Calculated properties

## V2NaRb3O7 (space group #12)
r2SCAN results
calculated E_gap: 3.85 eV

## AlRhNbLi (space group #216)
HSE06 results
calculated E_gap: 0.63 eV

## InNa (space group #227)
r2SCAN results
calculated E_gap: 0.00 eV

## Pb3InTe4 (space group Pm-3m)
r²SCAN+rVV10 results
calculated E_gap: 0.00 eV

## PtLi2H4 (space group #123)
TASK results
calculated E_gap: 0.00 eV

## Ti3Zn2O8 (space group #166)
HSE06 results
calculated E_gap: 3.60 eV

## C15 Laves phase Rh2Ba
r²SCAN+rVV10 results
calculated E_gap: 0.00 eV
measured: band gap = 0 eV (C15, a metal, no gap)

## SnN2H4F2 (space group #12)
HSE06 results
calculated E_gap: 4.73 eV